First-principles data

CsGeSbCl6 (space group P312); DFT (r2SCAN); volume per atom 35.8 A^3/atom
demicheleite-(Br) (BiSBr), +1.2% (010) biaxial strain; PET-MAD-S 1.6+D3(BJ) (machine-learned potential); strain energy per atom 0.949 meV/atom; mean in-plane stress (negative in compression) 0.462 GPa
NbNi8 intermetallic (space group I4/mmm), +1.5% biaxial (100) strain at constant perpendicular cell length; DFT-PBEsol; nearest-neighbor distance averaged over all atoms 2.470 Å; min. Nb–1NN distance 2.517 Å; maximum first-shell bond length around niobium 2.553 Å
AgCu3Zn4 intermetallic (space group P4/mmm), [001] axis strained uniaxially by +1.5%; r²SCAN+D3(BJ); volume per atom 13.0 A^3/atom
Na5PO4Te (space group P4/nmm); DFT-PBEsol; volume per atom 18.9 A^3/atom
lithium thallium gallium selenide (Li2TlGaSe4) (space group I-42m), [001]–[110] shear strain: +3%; SCAN; theoretical band gap 0.96 eV
ordered SrNi2Mg1.5Zn1.5 (space group P6/mmm); DFT-PBEsol; theoretical band gap 0.00 eV
lanthanum zinc platinum oxide (La2ZnPtO6) (space group R-3); DFT-PBEsol; theoretical minimum direct band gap 1.812 eV
RhNi7 intermetallic (space group Fm-3m), -1.6% (001) biaxial strain; v2-sregTM; density of states N(E) averaged over approximately E_F ± 0.2 eV 1.325 states/eV per atom; DOS spin polarization near E_F -67.52 %; maximum site-projected spin moment 0.811 Bohr magnetons
GaAl4N2P3 (space group R3m), -1.6% (10-10) biaxial strain; DFT (LDA); theoretical band gap 0.00 eV
ZrRuCoGa intermetallic (space group F-43m); DFT-PBEsol; volume per atom 14.2 A^3/atom
HfCrRuAl (space group F-43m); r²SCANh; maximum site-projected spin moment 3.398 Bohr magnetons
Bi2AlS4I (space group C2/m), -1% (001) biaxial strain; hybrid DFT (HSE06); threshold energy for strong absorption (10 per micrometer) 3.017 eV; reflectivity at 589 nm 28.26 %; refractive index at a wavelength of 589 nm 3.269; extinction coefficient k at 589 nm 0.041; refractive index at a wavelength of 193 nm 1.321; extinction coefficient k at 193 nm 1.748
SrGe4Se4S (space group Immm); DFT-PBEsol; volume per atom 22.8 A^3/atom
SrLaVO4 (space group Cmmm); HISS; maximum site-projected spin moment 1.609 Bohr magnetons
BaF2 (space group P63/mmc), at 12 GPa; DFT-PBEsol; threshold energy for strong absorption (10 per micrometer) 7.310 eV; reflectivity at 589 nm 7.847 %; refractive index at a wavelength of 589 nm 1.778; extinction coefficient k at 589 nm 0.000; refractive index at a wavelength of 193 nm 2.040; extinction coefficient k at 193 nm 0.000; vs lab value: BaF2 (Fm-3m) at ambient pressure: refractive index = 1.49 (at 325 nm)